First-principles data

crystal, space group, case, functional, remark, result
ordered Hf0.5Zr0.5O2, "Pc, monoclinic", "interstitial helium diffusion, an ordered alloy, path: the lowest for long-range travel within one plane, charge 0", DFT (r2SCAN), not checked against measurements, activation barrier for hopping 1.40 eV
process AgS(g) + e⁻ → Ag(g) + S⁺(g) + 2e⁻, -, -, r2SCAN-D4//ωB97X-D3(BJ), not checked against measurements, thermochemical threshold at 0 K 12.81 eV
bare cobalt(0001), -, "reaction Hf(NMe2)4 → C8H23HfN4* + H* (by C-H scission; Hf(NMe2)4 = tetrakis(dimethylamido)hafnium) at a full inhibitor layer of acetic acid (bound by AcOH → C2H3O2* + ½ H2; 6.8 per nm²), less one molecule per cell,, supercell area of 1.47 nm²", r2SCAN+rVV10, not checked against measurements; an unconfirmed saddle, ETS relative to the separated reactants 0.71 eV; activation barrier from the adsorbed state 1.33 eV
amorphous In-Ga-Zn oxide (In:Ga:Zn = 4:2:3), -, "O atom (neighbours Ga at 1.80 Å (which has 4 O), Ga at 1.83 Å (4 O), In at 2.17 Å (6 O)), defect-free, quenched sample 2, 1 eV broadening, energy scale calibrated to ZnO's measured peak", LAK with a full core hole on r2SCAN geometries, not checked against measurements; a learned potential made the glass, "O K-edge XANES peak height (absolute cross section, peak 1 of 3) 1.07 Mb; O K-edge XAS peak cross-section (peak 2 of 3) 0.85 Mb; peak absorption cross section σ_peak at the oxygen K edge (3rd peak out of 3) 0.45 Mb"
B-substituted wurtzite Ga0.75Sc0.25N (12.5% cation-site substitution), -, "fully relaxed, single Ga30Sc12B6N48 SQS", HSE06 on r2SCAN+rVV10 geometries, this method missed its lab check, calculated electronic band gap (counting any defect levels) 3.11 eV
"aqueous conversion of [CdCl3(H2O)3]⁻ (distorted octahedral, singlet) to [CdCl3(H2O)2]⁻ (trigonal bipyramidal, singlet)", -, mass-balanced with liquid-phase water, PBE0-D3(BJ)/SMD//B3LYP-D4 with no outer waters, not checked against measurements, ΔG° at 25 °C -20.3 kJ mol⁻¹
ligand-loss step Sc(cyclo[C(CH2)CHCHCHCH])(ad) → cyclo[C(CH2)CHCHCHCH](ad) + Sc(ad) on the Al/Sc-terminated (111) facet of Al3Sc, -, -, r2SCAN+rVV10//rev-vdW-DF2, the same calculation in rev-vdW-DF2 missed its lab check; a much lower path may exist; DFT didn't follow the whole path, energy barrier for the surface reaction from the adsorbed initial state 2.31 eV
aqueous cleavage of the Ti-N bond of Ti(OH)3-NH2 (a cluster model of the oxidised surface of a nitride of Ti) by HO2⁻ (keeping its O-O bond), -, "plus 3 explicit H2O, etchant conc. 1 M, route beginning with attachment of the incoming group to the metal", ωB97M-V/SMD//B3LYP-D4, this method missed its lab check; includes the metal's uptake of water; the metal may hold too few waters, "Gibbs free energy of the reactant complex relative to the separated reactants at 25 °C -43.1 kJ mol⁻¹; G(TS1) − G(separated reactants) for Ti–O formation at 25 °C 1.7 kJ mol⁻¹; G_rel of the intermediate after coordination of a new non-water ligand to the metal and before bond cleavage (25 °C, reference: separated reactants) -47.9 kJ mol⁻¹; ΔG_TS2 relative to the free reactants (Ti-N breaking, T = 25 °C) -25.9 kJ mol⁻¹; ΔG(separated reactants → product complex) at 25 °C -61.4 kJ mol⁻¹"
OSG (SiCOH) with one methyl group per three Si atoms (modeled as Si30C10O55H30), -, "reaction Si-CH3 + HCl → Si-Cl + CH4 of one molecule with one Si-CH3 bond, at the bond with the lowest TS energy found", rev-vdW-DF2 on r2SCAN+rVV10 geometries, "barely checked against measurements; the glass is a bond-switching model; probably about 0.2 eV too low, to judge by coupled cluster on molecules", Ea (from the molecule's lowest state next to the bond) 1.89 eV
ZnInGaO4 (IGZO), "R3m, rhombohedral", "lanthanum replacing zinc (La_Zn), ordered structure, +1 charge state", DFT-PBEsol, its small supercell probably lowers the symmetry, 5th shortest La–O interatomic distance 2.54 Å; bond-stretching force constant k between La and its 5th closest O atom 2.1 eV/Å²
tetragonal germanium(IV) oxide, -, "aluminum replacing germanium (Al_Ge), charge 0, spin 1/2, about Cs symmetry, nucleus: Al with 6 O at 1.83 to 1.97 Å, part of the defect, 1.97 Å from the atom with the most spin", DD-PBE0 on HSE06 geometries, -, e²qQ/h of ²⁷Al -4.06 MHz; ∫(ρ↑ − ρ↓) dV over the atom's Voronoi cell -0.007 electrons
hydrogenated amorphous silicon carbonitride (SiCN:H) with 39% H (modelled as Si36N22C28H54), -, "reaction Si-CH3 + H2S → Si-SH + CH4 of one molecule with one Si-CH3 bond, at one 1.87 Å bond picked as typical, with the attacked Si bonded to 1 H and 3 C, and the leaving C to 3 H and 1 Si at angles of 105°, 113° and 114° to the bond", transition-state theory on r2SCAN+rVV10, not checked against measurements; the glass is a bond-switching model; the highest of 2 saddles; no tunnelling or back reaction, "log10 of the frequency factor in s⁻¹ at 25 °C, zero-point term included 13.7; log10(k/s⁻¹) at 400 °C, with the molecule already next to the bond -3.4; log10 per-bond rate (s⁻¹, equilibrated with 1 bar of gas, 400 °C) -9.3; log10 of the frequency factor in s⁻¹ at 400 °C, zero-point term included 13.7; log10(k/s⁻¹) at 900 °C, with the molecule already next to the bond 3.9; log10 per-bond rate (s⁻¹, equilibrated with 1 bar of gas, 900 °C) -2.5"